{"compound": "Ir(111), with a quarter layer of O in fcc hollows (2×2)", "system": "Ga atom (in CH3Ga; bonded to C, and to 3 Ir of the surface) of reacted GaMe3 (split into CH3Ga (on Ir) and 2 × CH3 (on Ir)), coverage 0.98 per nm²", "method": "r²SCAN ΔSCF on r²SCAN+rVV10 geometries", "remark": "not checked against measurements; other products may be lower", "core-level Ga 2p3/2 binding-energy shift (relative to Ga bonded to 3 C in gaseous GaMe3, after adding the adsorbate-free surface's work function) [eV]": -1.03, "initial-state part of the Ga 2p3/2 shift (relative to Ga bonded to 3 C in gaseous GaMe3, after adding the adsorbate-free surface's work function) [eV]": 2.11, "final-state (screening) part of the Ga 2p3/2 shift (relative to Ga bonded to 3 C in gaseous GaMe3, after adding the adsorbate-free surface's work function) [eV]": -3.14}
{"compound": "pristine GaAs(110)", "system": "surface Ga atom (bonded to 3 As; 0.7 Å below the surface's top heavy atom; one of 6 alike)", "method": "PBEsol ΔSCF on r²SCAN+rVV10 geometries", "ΔEB(Ga 2p3/2) relative to the substrate line [eV]": 0.27}
{"compound": "bare amorphous InGaZnO4 substrate", "system": "surface Ga atom (bonded to 3 O, and to C of the adsorbate; 1.5 Å below the adsorbate-free surface's top heavy atom) beside reacted GaMe3 (split into C2H6Ga (on O) and CH3 (on Ga)), coverage 0.86 per nm²", "method": "HSE06 ΔSCF on r²SCAN+rVV10 geometries", "remark": "its lab check passed, but had no case like this; one small patch, and a learned potential made the glass; other products may be lower", "ΔEB(Ga 2p3/2) relative to the substrate line [eV]": -0.75}
{"compound": "bare GaN(10-10)", "system": "surface Ga atom (bonded to 3 N, and to O of the adsorbate; level with the adsorbate-free surface's top heavy atom) beside intact adsorbed EtOH, coverage 1.01 per nm²", "method": "HSE06 ΔSCF on r²SCAN+rVV10 geometries", "remark": "its lab check passed, but had no case like this; at best metastable, as a reacted form is lower", "ΔEB(Ga 2p3/2) relative to the substrate line [eV]": 0.33}
{"compound": "α-cristobalite SiO2(101) with 4.9 single silanols per nm²", "system": "Ga atom (bonded to 3 C, and to O of the surface) of intact adsorbed GaMe3, coverage 0.61 per nm²", "method": "r²SCAN ΔSCF on r²SCAN+rVV10 geometries", "remark": "not checked against measurements", "ΔEB(Ga 2p3/2) with Ga bonded to 3 C in gas-phase GaMe3 as zero [eV]": -1.20, "initial-state part of the Ga 2p3/2 shift (relative to Ga bonded to 3 C in gaseous GaMe3) [eV]": -0.45, "final-state (screening) part of the Ga 2p3/2 shift (relative to Ga bonded to 3 C in gaseous GaMe3) [eV]": -0.75}
{"compound": "β-Si3N4(0001) with 6.0 NH2 and 6.0 NH per nm²", "system": "Ga atom (in C2H6Ga; bonded to 2 C, and to N of the surface) of the adsorbed product of the step N-H* + GaMe3 → N-GaMe2* + CH4, coverage 0.67 per nm²", "method": "PBEsol ΔSCF on r²SCAN+rVV10 geometries", "remark": "not checked against measurements; the product may have lower forms", "ΔEB(Ga 2p3/2) with Ga bonded to 3 C in gas-phase GaMe3 as zero [eV]": -1.60}
{"compound": "amorphous Al2O3 surface with F at an areal density of 7.2 atoms/nm²", "system": "Ga atom (bonded to 3 C, and to O of the surface) of intact adsorbed GaMe3, coverage 0.90 per nm²", "method": "PBEsol ΔSCF on r²SCAN+rVV10 geometries", "remark": "not checked against measurements; one small patch, and a learned potential made the glass; the surface is metastable, as it has a lower form; at best metastable, as a reacted form is lower; a bond of the surface opens", "ΔEB(Ga 2p3/2) with Ga bonded to 3 C in gas-phase GaMe3 as zero [eV]": 0.80}
{"compound": "hydroxylated (010) surface of β-Ga2O3 with OH densities of 5.8 nm⁻² (terminal) and 5.8 nm⁻² (bridging)", "system": "surface Ga atom (bonded to 5 O; 1.9 Å below the surface's top heavy atom; one of 4 alike)", "method": "r²SCAN ΔSCF on r²SCAN+rVV10 geometries", "remark": "its lab check passed, but had no case like this", "ΔEB(Ga 2p3/2) relative to the substrate line [eV]": 0.11, "initial-state component of the Ga 2p3/2 binding energy shift with respect to the substrate line [eV]": -0.09, "core-hole screening contribution to the Ga 2p3/2 BE shift relative to the substrate signal [eV]": 0.20}